Calculated properties

We ran RPBE ΔSCF on r2SCAN+rVV10 geometries on a C atom (bonded to 3 H and C; one of 4 alike) of intact adsorbed Si(OEt)4 on clean Mo(110) (θ = 0.89 nm⁻²) (remark: not checked against measurements; partly dissociated, with a bond stretched by over 18%; the hole is probably overscreened in this small cell; a charge-transfer final state, so the main line may lie higher) and found that its core-level C 1s binding-energy shift (relative to C bonded to 3 H and C in gaseous Si(OEt)4, after adding the adsorbate-free surface's work function) is -0.21 eV. We ran rev-vdW-DF2 on r2SCAN+rVV10 geometries on In single atom on defective free-standing 1H-MoSe2 monolayer with a four-atom vacancy (1 Mo + 3 neighbouring Se) cut from the upper side (remark: the same calculation in r2SCAN+rVV10 missed its lab check) and found that its binding energy at the global-minimum site with respect to the free atom, positive if bound is 2.46 eV, its ΔE_TS for atom permeation, referenced to the gas-phase atom is -1.99 eV, its energy at the most stable site relative to an adatom on the pristine sheet is -1.40 eV and its transition-state energy for passing through the sheet, relative to an adatom on the pristine sheet is -0.92 eV. When polar orthorhombic (Pca21) ZrO2 with Lu on 12.5% of the cation sites and Ta on 12.5% of the cation sites (stress-free, one quasi-random Zr24Lu4Ta4O64 cell, single domain, axis 1 the long one and 3 along the polarization as counted from fluorite) is calculated with PBEsol (remark: not checked against measurements), the stiffness matrix element C44 is 80 GPa, the stiffness matrix element C55 is 81 GPa and the stiffness matrix element C66 is 118 GPa. When tetragonal (P42/nmc) ZrO2 with Y on 6.25% of the cation sites, Ga on 6.25% of the cation sites and compensating vacancies on 3.12% of the O sites (stress-free, one quasi-random Zr28Y2Ga2O62 cell) is calculated with LDA (remark: not checked against measurements), the average high-frequency dielectric constant ε_∞ is 5.39. When bond scission in a free Al(O2CH)2 molecule to form Al(O2CH) and O2CH is calculated with ωB97M-V//ωB97X-D3(BJ) (remark: not checked against measurements), the bond dissociation energy (BDE) at 0 K is 3.71 eV. When the gas-phase reaction Hf(MeCp)F3 → Hf(MeCp)F2 + F is calculated with a collision-limit estimate on CCSD(T)//PBE0-D3(BJ) (remark: not checked against measurements), the upper-bound log10 k(p→∞) at 200 °C, with k in s⁻¹ is -55.3, the upper-bound log10 k(p→∞) at 300 °C, with k in s⁻¹ is -42.7 and the upper-bound log10 k(p→∞) at 400 °C, with k in s⁻¹ is -33.8. We ran HSE06 on an Ir-for-Zn substitution in ZnInGaO4 (space group R3m, rhombohedral) and found that its zero-phonon line for electron capture in charge state +3 is 1.67 eV, its reorganization energy for electron capture by the q = +3 defect is 1.21 eV, its mean phonon energy ħω for electron capture at q = +3 is 74 meV, its lower limit on the Huang–Rhys factor for electron capture by a center of charge +3 is 16.4 and its classical ΔE_b for nonradiative electron capture at charge +3 is 0.04 eV. When an O atom (bonded to 2 In and 1 Zn; to 3 In and 1 Zn without the defect; 2.51 Å from the defect) at interstitial H (charge -1; as a hydroxyl; nearest metals In at 2.5 Å, In at 2.6 Å, In at 2.8 Å, In at 2.8 Å and Zn at 3.4 Å) in amorphous multicomponent oxide with In, Ga and Zn cations in a mole ratio of 10:1:1 is calculated with HSE06 on r2SCAN geometries (remark: such values missed their lab check; a learned potential made the glass; it may ionize in a larger cell; metals trap two of the electrons, and in HSE06 such forms are almost never as stable as charge +1), the NQCC C_Q for ¹⁷O is 3.64 MHz.